When the reaction Ge2H6 → GeH2(GeH3)* + H* on bare Si(100) slab with buckled Si–Si dimers in p(2×2) periodicity (1.18 nm² supercell) is calculated with r²SCAN+rVV10 (remark: this method missed its lab check on barriers; a lower path may exist), the E$_{TS}$ − E$_{IS}$, with the adsorbed state as initial state (IS) is 0.19 eV and the E$_{TS}$ − E(separated reactants) is -0.52 eV.